First-principles data

r2SCAN run on interstitial H in amorphous In2O3 (in cells of 150 atoms) (remark: a learned potential made the glass; not checked against measurements) finished: standard deviation over sites of the lowest single-hop barrier (charge +1, the proton moves to another O) = 0.25 eV
HSE06 run on beta-Ga2O3 (space group C2/m, monoclinic), pair made of O-site S and Ga-site Li, charge +1, spin 1/2, on the Ga site with 4 O at a mean 1.84 Å and the O site with 3 Ga at a mean 1.91 Å, about C1 symmetry, nucleus: O with 3 Ga at 1.84 to 1.90 Å, 3.22 Å from the atom with the most spin (remark: this charge is never the stable one) finished: principal ¹⁷O hyperfine value (smallest in size) = -5.70 MHz, principal ¹⁷O hyperfine value (middle in size) = -5.86 MHz, principal ¹⁷O hyperfine value (largest in size) = -15.9 MHz, core-polarization part of the isotropic ¹⁷O hyperfine coupling = 2.50 MHz
RPBE//r²SCAN+rVV10 run on clean InN(10-10), reaction N2H4(g) → NH2* + NH2* (dissociative adsorption; NH2 goes to the N atom and NH2 to the In atom) at two bonded surface atoms (bare In and bare N), 1.61 nm² cell (remark: not checked against measurements) finished: adsorption energy before reaction (negative if bound) = -1.03 eV, reaction energy (from the separated reactants to the product) = -1.37 eV
LC-ωPBE-D3(BJ)/SMD//B3LYP-D4 run on the aqueous cleavage of the Si-H bond of Si(CH3)3-H (a cluster model of hydrogen-rich SiC or SiCO) by HF2⁻, 3 further explicit waters, etchant at 1 mol/L, direct path with no adduct (remark: this method missed its lab check) finished: Gibbs energy of the reactant complex relative to the separated reactants (25 °C) = 26.8 kJ/mol, Gibbs energy of the transition state relative to the separated reactants (Si-F forms, Si-H breaks and H transfer, 25 °C) = 104.4 kJ/mol, Gibbs energy of the product complex relative to the separated reactants (25 °C) = -50.3 kJ/mol
r2SCAN run on amorphous In-Zn-O with In:Zn = 2:1, O atom (bonded to 1 In and 2 Zn; 3.97 Å from the defect) at interstitial H (charge +1; as a hydroxyl; nearest metals In at 2.6 Å, In at 2.6 Å, In at 2.7 Å, Zn at 2.8 Å and Zn at 2.9 Å) (remark: such values missed their lab check; a learned potential made the glass) finished: quadrupole coupling C_Q of ¹⁷O = 5.10 MHz, field-gradient asymmetry η = 0.32
r2SCAN run on a-In–Ga–Zn–O with cation ratio In:Ga:Zn = 1:2:1, O atom (neighbours Ga at 1.82 Å (which has 4 O), Ga at 1.87 Å (4 O), In at 2.27 Å (6 O); 2.66 Å from the defect) at an O vacancy (charge +2; the missing O was bonded to 2 Ga and 1 Zn; nearest metals Ga at 2.5 Å, Zn at 2.7 Å, Ga at 2.7 Å, Ga at 2.9 Å and Ga at 3.1 Å) (remark: not checked against measurements; a learned potential made the glass; without the cell's charged background, about 0.2 eV higher per unit of positive charge; with the core hole its sign may differ) finished: initial-state O 1s binding-energy shift (relative to its element's mean in the defect-free film) = 0.50 eV, initial-state O 1s binding-energy shift (relative to the same atom without the defect) = 0.52 eV
harmonic transition-state theory on RPBE//rev-vdW-DF2 run on scission of surface-bound CH2CH into surface-bound CH2 and CH on the Hf/N termination of HfN(100) finished: log10 of the forward rate constant in s⁻¹ (200 °C) = -8.6, log10 of the forward rate constant in s⁻¹ (300 °C) = -4.8, log10 of the forward rate constant in s⁻¹ (400 °C) = -2.2, log10 of the backward rate constant in s⁻¹ (300 °C, per site at unit coverages) = 6.3
PBEsol on HSE06 geometries run on monoclinic HfO2 (space group P21/c, monoclinic), pair made of Hf-site Sn and Hf-site Ca, charge -1, spin 1/2, about C1 symmetry, nucleus: O with 3 Hf at 2.05 to 2.13 Å, 4.93 Å from the atom with the most spin (remark: this charge is never the stable one; the sign means little, as η is near 1) finished: quadrupole coupling eQVzz/h of ¹⁷O = -0.48 MHz